Calculated properties

reduced-density amorphous InGaZnO4 (ρ = 5.53 g cm⁻³), 24 Ga atoms, defect-free, quenched sample 2
functional: r2SCAN meta-GGA
remark: not checked against measurements; a learned potential made the glass
initial-state σ(ΔEB) of Ga 1s across atoms: 0.24 eV
min. Ga 1s ΔEB (initial state, vs. mean): -0.64 eV
ΔBE_max(Ga 1s) (initial-state approximation, referenced to the site average): 0.54 eV